First-principles data

r2SCAN+rVV10 gives SiH2Cl2 adsorbed on hydroxylated α-Al2O3(0001), with 5.1 terminal OH and 5.1 bridging OH per nm² (coverage 0.73 per nm², intact) (remark: at best metastable, as a reacted form is lower in r2SCAN+rVV10) a d_min(Si_ads-O_surf) of 1.75 Å, a minimum H-bond length, surface O-H···Cl (H···acceptor distance) of 2.18 Å, a largest Δd(Si-Cl) on adsorption of 0.282 Å and a largest Δd(Si-H) on adsorption of -0.010 Å.